Calculated properties

zinc-blende GaAs, Ga-site vacancy, charge -1, spin 1, about C3v symmetry, nucleus: As with 4 Ga at 2.45 to 2.47 Å, 4.12 Å from the atom with the most spin, mean of 3 alike / r2SCAN on HSE06 geometries (remark: probably depends on the cell's size; the isotropic part lacks core polarization; in a test radical the isotropic part was over 25% off the all-electron value) / ⁷⁵As isotropic hyperfine coupling constant a$_{iso}$ 6.98 MHz / ⁷⁵As dipolar hyperfine coupling A$_{dip}$ (A∥ = A$_{iso}$ + 2A_dip) 6.09 MHz